Calculated properties

Compound, Space group, Case, Theory, Remark, Result
LiZrIrSn, "F-43m, cubic", -, r2SCAN, -, orientationally averaged effective hole mass (harmonic average) 0.640 m0; G_VRH 78.29 GPa; E_Hill 199.9 GPa; C11 218.7 GPa; C12 114.2 GPa
ZrMnNi6, P4/mmm, -, MACE-MPA-0 (machine-learned potential), -, bulk modulus B 188 GPa
LuTaO4, Cmc21, +1% uniaxial strain along [001], TASK, -, effective mass of electrons 1.51 m0
AgHgS, "Ima2, orthorhombic", -, TPSS, -, effective mass of electrons 0.42 m0
AlGa4NP4, "R3m, rhombohedral", in the unit cell of AlGa4NAs4, HSE06, -, computed electronic band gap 0.60 eV
CsScH2P2O8, "P2_1/c, monoclinic", "uniaxial [100] strain of +4.5%, laterally clamped", PBEsol, without LO-TO splitting, ω_max(Γ) 3447 cm⁻¹
HfMoFe, "Imma, orthorhombic", -, PBEsol, -, DOS within ~0.2 eV of E_F 0.935 states/eV per atom
C7H9NO2S, P1, -, r2SCAN+D3(BJ), doubtful: the cell isn't fully relaxed, effective mass of electrons 1.83 m0
K2OsO2F4, "C2/m, monoclinic", -, revTPSS, -, computed electronic band gap 1.48 eV
Mn2Hg3Se2Te3, "C2/m, monoclinic", -, r2SCAN, -, mass per unit volume 7.983 g/cm3; avg. NN distance r_NN 2.638 Å; a 17.35 Å; lattice constant b 3.643 Å; c-axis length 9.148 Å; interaxial angle β in the conventional cell 115.7 °
BeAg2SiTe4, "I-42m, tetragonal", -, SCAN0, -, V/N 27.6 Å³/atom
Sr4PSbICl, "P-1, triclinic", "chemically ordered, P-1", r2SCAN, -, computed electronic band gap 1.63 eV
IrPdGe2Si2, "R-3m, rhombohedral", -, LDA, -, computed electronic band gap 0.00 eV
Sn3TiSSe7, "Cm, monoclinic", -, r2SCANh, -, computed electronic band gap 0.56 eV
Ta5W4Mo, "P4/mmm, tetragonal", -, HSE06, -, DOS within ~0.2 eV of E_F 0.620 states/eV per atom
CaLa2Ni4Ga2, "C2/m, monoclinic", "+1.5% shear, axes [001] and [010]", r2SCAN, -, avg. NN distance r_NN 2.568 Å; distance from gallium to the closest atom in its first coordination shell 2.370 Å; longest Ga bond length in the first coordination shell 2.540 Å
MnAu5, Pmmn, +2.4% biaxial strain in the (100) plane, SevenNet-0 (machine-learned potential), -, V/N 17.6 Å³/atom
C4H8CuN2O4, P21/c, at 6 GPa, vdW-DF-cx, -, maximum local spin moment 0.579 μ_B
Y2PtAuGa4Al8, "I4/mmm, tetragonal", -, SevenNet-l3i5 (machine-learned potential), -, V/N 18.9 Å³/atom
Ba2PbSe4, I4/mmm, -, MACE-MPA-0 (machine-learned potential), -, V/N 35.5 Å³/atom
Mn2B3, "P6_3/mmc, hexagonal", -, PET-OMat-S (machine-learned potential), -, lowest zone-center optical phonon frequency (negative if imaginary) 167.7 cm⁻¹
hexagonal SrNiO3, P63/mmc, -, rev-vdW-DF2, -, V/N 11.9 Å³/atom
hexagonal TaB2, -, -1% strain applied along the [0001] axis, LDA, -, DOS within ~0.2 eV of E_F 0.321 states/eV per atom; mean carrier speed at the Fermi energy 8.951 10⁵ m/s
Hf2Ge, "I4/mcm, tetragonal", ε_biax = +1.6% in the (110) plane, r2SCAN, doubtful, DOS within ~0.2 eV of E_F 0.368 states/eV per atom
Fe11Si5, Pm-3m, -, r2SCAN, -, DOS within ~0.4 eV of E_F 0.722 states/eV per atom; spin polarisation in the vicinity of the Fermi level -10.20 %; G_VRH 98.69 GPa; E_Hill 209.6 GPa; C11 149.0 GPa; C12 45.20 GPa
La4CoBi2, "P2_1/m, monoclinic", -, SevenNet-l3i5 (machine-learned potential), doubtful: it relaxed to a cell whose proportions differ from the given one's by over 8%, bulk modulus B 35 GPa
BaIn2B2O7, "Cmcm, orthorhombic", in the unit cell of BaGa2B2O7, HSE06, -, computed electronic band gap 4.73 eV
PbZrSi2O7, "C2, monoclinic", in the unit cell of CaZrSi2O7, HLE16, doubtful, effective mass of electrons 5.21 m0
Pb5ZnS3Te3, "P3m1, trigonal", in the unit cell of Pb5CdS3Te3, r2SCANh, -, lowest photon energy hν with α ≥ 10 μm⁻¹ 1.938 eV; power reflection coefficient at 589 nm 46.25 %; real part of the complex refractive index at 589 nm 5.120; imaginary refractive index (589 nm) 0.806; real part of the complex refractive index at 193 nm 1.189; imaginary refractive index (193 nm) 1.841
C10H12N4O5S, "P1, triclinic", -, r2SCAN+D3(BJ), doubtful, effective mass of electrons 8.58 m0
SrRu2O6, "P6_3/mcm, hexagonal", -, r2SCAN, -, a 5.247 Å; c-axis length 10.37 Å; mass per unit volume 5.182 g/cm3; avg. NN distance r_NN 1.999 Å
MgHg2Te3, "P-3m1, trigonal", -, PBEsol, -, DOS within ~0.2 eV of E_F 0.516 states/eV per atom